Calculated properties

When Rh5Zn6Ga (Immm) is calculated with r²SCAN, the reflectance at 450 nm is 52 %, the reflectance at 550 nm is 58 %, the reflectance at 633 nm is 60 % and the reflectance at 650 nm is 60 %.
We ran r²SCAN on La2PtSn4 (Amm2) and found that its reflectance at 450 nm is 46 %, its reflectance at 550 nm is 51 %, its reflectance at 633 nm is 53 % and its reflectance at 650 nm is 53 %.
When rhombohedral GeIr₂Li₆ (R-3m) is calculated with r²SCAN, the reflectance at 450 nm is 57 %, the reflectance at 550 nm is 57 %, the reflectance at 633 nm is 56 % and the reflectance at 650 nm is 56 %.
When tetragonal Sb₅Y₄Zr (I4/m) is calculated with r2SCAN+rVV10, the reflectance at 450 nm is 40 %, the reflectance at 550 nm is 42 %, the reflectance at 633 nm is 41 % and the reflectance at 650 nm is 41 %.
We ran r2SCAN+rVV10 on Ba2Ag4SnSb3 (P-4m2) and found that its reflectance at 450 nm is 43 %, its reflectance at 550 nm is 39 %, its reflectance at 633 nm is 34 % and its reflectance at 650 nm is 35 %.
We ran r²SCAN on hexagonal Au₂CaZn₃ (P6/mmm) and found that its reflectance at 450 nm is 58 %, its reflectance at 550 nm is 68 %, its reflectance at 633 nm is 78 % and its reflectance at 650 nm is 79 %.
We ran r2SCAN+rVV10 on monoclinic Bi₄NiPt (P2/m) and found that its reflectance at 450 nm is 62 %, its reflectance at 550 nm is 66 %, its reflectance at 633 nm is 63 % and its reflectance at 650 nm is 63 %.
We ran r²SCAN on ZrRuIrIn (F-43m) and found that its reflectance at 450 nm is 46 %, its reflectance at 550 nm is 44 %, its reflectance at 633 nm is 55 % and its reflectance at 650 nm is 56 %.
When tetragonal Au₈Zn (I4/mmm) is calculated with r²SCAN, the reflectance at 450 nm is 39 %, the reflectance at 550 nm is 72 %, the reflectance at 633 nm is 88 % and the reflectance at 650 nm is 89 %.
When Ca2RhB (R3m) is calculated with r2SCAN+rVV10, the reflectance at 450 nm is 42 %, the reflectance at 550 nm is 57 %, the reflectance at 633 nm is 52 % and the reflectance at 650 nm is 50 %.
When tetragonal CCuFeY₂ (P4/mmm) is calculated with r²SCAN, the reflectance at 450 nm is 44 %, the reflectance at 550 nm is 46 %, the reflectance at 633 nm is 45 % and the reflectance at 650 nm is 44 %.
We ran r²SCAN on cubic Ir₄NaP₁₂ (Im-3) and found that its reflectance at 450 nm is 41 %, its reflectance at 550 nm is 36 %, its reflectance at 633 nm is 33 % and its reflectance at 650 nm is 33 %.